First-principles data

trigonal Se in P3221, Sb at a substitutional site, dopant: Sb, 3.7%; DFT (LDA); computed HOMO-LUMO gap: 0.000 eV
BaTeS2 in P-421m; DFT-PBE; direction-averaged hole mass m_h (harmonic mean): 1.069 mₑ; Hill-averaged shear modulus G_H: 23.27 GPa; aggregate Young's modulus Y (VRH): 56.57 GPa; elastic stiffness constant C11: 66.28 GPa; elastic stiffness constant C12: 29.87 GPa; elastic stiffness constant C13: 13.94 GPa
rutile SnO2 (1 0 0), t_film = 11.9 Å; PBE+D3(BJ); electron affinity χ: 6.47 eV [expt.: SnO2 (P42/mnm): electron affinity = 4.8 eV]
ZrS2, isolated sheet; hybrid DFT (HSE06); electron affinity χ: 5.06 eV
Sn4SiGe5 in R3m; r2SCAN+D3(BJ) (remark: doubtful: it includes the strain energy of another functional's geometry); enthalpy of formation: 0.11 eV/atom
HfTiN (0 1 0) in Cmmm, t_film = 3.7 Å; DFT (r2SCAN); electronic DOS in a window of about ±0.2 eV centered on the Fermi energy: 0.976 states/eV per atom
Ga6AsN5 in P31m; DFT (r2SCAN); computed E_g: 1.52 eV
rutile VO2 in P42/mnm, (100) surface, 6.9 Å film; DFT-PBE; work function Φ: 5.77 eV [expt.: VO2 (P21/c): work function = 4.81 eV]
ZrHfO4 (1 0 0) in I-4m2, t_film = 6.0 Å; DFT-PBE; surface energy γ: 0.94 J/m2
GeBi2I2 in R-3m; PBE+D3(BJ); enthalpy of formation: -0.32 eV/atom
CaMgSnPBr3 in Pmmm; MACE-MPA-0 (machine-learned potential); bulk modulus B: 34 GPa
WGeSi, (010) surface slab, thickness ≈ 8 Å, indexed as {001} in the underlying tetragonal cell; DFT (r2SCAN); work function Φ: 4.40 eV